Calculated properties

We ran transition-state theory on RPBE//r2SCAN+rVV10 on the etch step (*O)3SiF + H2O(g) → (*O)2SiF(OH) + *OH (H2O breaking the Si-O back bond; biaxially strained by -2%) on α-cristobalite SiO2(101) with 4.9 single silanols per nm² (1.57 nm² cell) (remark: r2SCAN+rVV10 missed its lab check on barriers; a higher saddle may lie on the way) and found that its log10 of the rate of crossing the barrier in s⁻¹ (from the gas at 1 Torr, per free site, 25 °C) is -24.4, its log10 of the rate of crossing the barrier in s⁻¹ (from the gas at 1 Torr, per free site, 250 °C) is -13.1, its log10 of the rate of crossing the barrier in s⁻¹ (from the gas at 1 Torr, per free site, 600 °C) is -7.1, its log10 of the rate constant of crossing the barrier in s⁻¹ (from the adsorbed state, 25 °C) is -19.1, its log10 of the rate constant of crossing the barrier in s⁻¹ (from the adsorbed state, 250 °C) is -5.9 and its log10 of the rate constant of crossing the barrier in s⁻¹ (from the adsorbed state, 600 °C) is 1.1.